Calculated properties

aqueous-phase [Ni(C₆H₁₈N₄)(H₂O)₂]2+ (octahedral, triplet, ligand bound by 4 amine N; ligand, in any protonation state: triethylenetetramine) was studied in ωB97M-V/SMD//B3LYP-D4 with no outer waters, where its minimum Wiberg bond index between Ni and the ligand's amino N equals 0.21, its max WBI(Ni–N_amine) to the ligand equals 0.22 and its Ni–OH₂ bond order (Wiberg) equals 0.13.